| formula | space group | system | functional | remark | result |
|---|---|---|---|---|---|
| TiO2 (rutile phase, 16-f.u. supercell, 1 Ti replaced with Ce) | - | stress-free cell, SG Cm | DD-PBE0 on r2SCAN+rVV10 geometries | not checked against measurements; the rutile cell can't hold a distortion that may lower it | calculated E_g 3.11 eV |
| amorphous 1:4:1 indium-gallium-zinc oxide | - | O atom (bonded to 1 In and 2 Ga; 3.58 Å from the defect) at an O vacancy holding two H (charge +2; as one H on metal and a hydroxyl; the missing O was bonded to 1 In, 1 Ga and 2 Zn; nearest metals Zn at 1.9 Å, Zn at 2.0 Å, Ga at 2.2 Å, In at 2.4 Å and Ga at 3.5 Å) | LAK on r2SCAN geometries | such values missed their lab check; a learned potential made the glass; the structure isn't a minimum in HSE06 | ¹⁷O quadrupolar coupling constant C_Q 4.77 MHz |
| C | Fd-3m | Se on C's site, net spin 0 μB at charge 0 and 1 μB at charge -1, in a metastable form at charge 0 | HISS + one-dimensional multiphonon theory with HSE06 coupling | such values missed their lab check badly, and real capture can be far faster | direct nonradiative multiphonon electron capture cross section at T = 300 K, initial charge state 0 5e-15 cm² |
| O at an interstitial site in amorphous Ga-Zn oxide (Ga:Zn = 1:1 at. ratio) | - | site that relaxes to a peroxide ion in charge state 0, with one O bonded to two Ga at 1.92 and 1.93 Å and the second O to two Zn at 2.04 and 2.13 Å | DD-PBE0 | a learned potential made the glass; not checked against measurements, and a related check on crystals missed; one site in one model; may include the glass's own relaxation; includes a lasting rearrangement of the glass | transition level ε(0/2-) measured down from the CBM 2.04 eV; transition level ε(0/2-) measured from the VBM 2.06 eV |